Compound, System, Theory, Remark, Result
Ruddlesden-Popper Sr5Hf4O13, "stress-free, space group Cmc21, the ideal Ruddlesden-Popper cell's axes a ≤ b", LDA, the same calculation in r2SCAN+rVV10 missed its lab check, soft-mode frequency along a 137 cm-1; soft-mode frequency along b 137 cm-1; soft-mode frequency along c 146 cm-1; soft-mode share of the ionic permittivity along a 0.11; soft-mode share of the ionic permittivity along b 0.11; soft-mode share of the ionic permittivity along c 0.14
coherent rutile TiO2/GeO2 multilayer with periodic (101) stacking, "m = 1 and n = 3 cation layers, stress σ = 0, SG P21/c, parent rutile basis", r2SCAN+rVV10, this method missed its lab check; undoped rutile TiO2 comes out much too soft, soft-mode frequency along a 77 cm-1; soft-mode frequency along b 79 cm-1; soft-mode frequency along c 77 cm-1; soft-mode share of the ionic permittivity along a 0.69; soft-mode share of the ionic permittivity along b 0.76; soft-mode share of the ionic permittivity along c 0.44
"(Sc, F) co-substituted perovskite SrHfO3 (1 Sc on Hf sites and 1 F on O sites per 8 formula units)", "minimum-energy configuration among those sampled, fully optimized, P1 symmetry, a ≤ b ≤ c in pseudocubic notation", r2SCAN+rVV10, this method missed its lab check, soft-mode frequency along a 211 cm-1; soft-mode share of the ionic permittivity along a 0.13
B1 MgO with 4 substitutional Be on the Mg sublattice per 16-formula-unit supercell, "one quasi-random cell, (001) film clamped to the lattice of NbN, space group P1, pseudocubic axes a ≤ b", PBEsol, the same calculation in r2SCAN+rVV10 missed its lab check; the rock-salt cell is far from its ideal form; the film keeps a shear from its dopants' order; r2SCAN+rVV10 missed a lab check of how strain shifts anatase's soft mode, soft-mode frequency along a 190 cm-1; soft-mode frequency along b 140 cm-1; soft-mode frequency along c 360 cm-1; soft-mode share of the ionic permittivity along b 0.35; soft-mode share of the ionic permittivity along c 0.06
perovskite KNbO3, "(111) film at -2% biaxial strain, space group R3m, pseudocubic axes a ≤ b ≤ c", r2SCAN+rVV10, "this method missed its lab check; the cell is polar, so this may be a frozen ferroelectric's response; r2SCAN+rVV10 missed a lab check of how strain shifts anatase's soft mode", soft-mode frequency along a 187 cm-1; soft-mode frequency along b 187 cm-1; soft-mode frequency along c 187 cm-1; soft-mode share of the ionic permittivity along a 0.52; soft-mode share of the ionic permittivity along b 0.52; soft-mode share of the ionic permittivity along c 0.52
rutile TiO2 with 1 Ti replaced by Bi and 1 interstitial hydrogen in a supercell of 16 formula units, "space group P1, lowest-energy configuration sampled, fully relaxed at zero pressure, a ≤ b in the parent rutile frame", LDA, "the same calculation in r2SCAN+rVV10 missed its lab check; the rutile cell can't hold a distortion that may lower it; functionals disagree on how polar it is; the cell is polar, so this may be a frozen ferroelectric's response; undoped rutile TiO2 comes out much too soft", soft-mode frequency along a 44 cm-1; soft-mode frequency along b 51 cm-1; soft-mode frequency along c 65 cm-1; soft-mode share of the ionic permittivity along a 0.11; soft-mode share of the ionic permittivity along b 0.26; soft-mode share of the ionic permittivity along c 0.18